DFT results

| formula | case | theory | result |
|---|---|---|---|
| intermediate IM2 in the Hf-O bond-breaking reaction of H2PO4⁻(aq) with the HfO2 model cluster Hf(OH)3-OHf(OH)3 | 3 further explicit waters, etchant at 1 mol/L, a path on which the metal first binds the new group; at this point: with the bond whole and a new group other than water on the metal | B3LYP-D4/C-PCM | Hf-O distance (bond to the leaving group) 1.997 Å |
| gaseous Hf(OH)2 | - | PBE0-D3(BJ) | Hf-O distance (centre to ligand) 1.893 Å; intrinsic atomic orbital charge on the central Hf 0.72 e; Bader charge on the central Hf 1.40 e |
| first transition state in the aqueous cleavage of the Hf-O bond of HfF3-OSi(OH)3 (a cluster model of a silicate of Hf) by HF2⁻ | 3 further explicit waters, etchant at 1 mol/L, a path on which the metal first binds the new group; at this point: Hf-F forms | B3LYP-D4/C-PCM | Hf-O distance (bond to the leaving group) 2.027 Å; magnitude of the imaginary frequency 116 cm-1; Hf-F distance (forming bond) 2.915 Å; angle between the forming bond and the bond to the leaving group 81 degrees |
| the first intermediate in the aqueous cleavage of the Hf-O bond of Hf(OH)2F-OHf(OH)3 (a cluster model of HfO2) by H3PO4 | 3 further explicit waters, etchant at 1 mol/L, a path on which the metal first binds the new group; at this point: with the bond whole and a new group other than water on the metal | B3LYP-D4/C-PCM | Hf-O distance (bond to the leaving group) 2.138 Å |